Simulation summary

According to DFT (r2SCAN), tetragonal Ti2CoPt (P4/mmm) has an average volume per atom of 14.4 Å^3/atom.
According to r2SCAN+rVV10, triclinic C8H26Br6O4S4Te (P-1) has an average volume per atom of 12.8 Å^3/atom.
According to DFT (r2SCAN), V2RuN (R3m) has an average volume per atom of 11.1 Å^3/atom.
According to r2SCAN+rVV10, monoclinic GdIBr (Pm) has an average volume per atom of 34.1 Å^3/atom.
According to DFT (r2SCAN), tetragonal ScMg3 (P4/mmm) has an average volume per atom of 23.0 Å^3/atom.
According to DFT (r2SCAN), orthorhombic LaEuCuS3 (Pnma) has an average volume per atom of 21.8 Å^3/atom.
At the DFT (r2SCAN) level, tetragonal Pd3Pt4Al (I4/mmm) shows an average volume per atom of 14.8 Å^3/atom.
According to DFT (r2SCAN), orthorhombic Sc2PtCuAl4 (Amm2) has an average volume per atom of 16.8 Å^3/atom.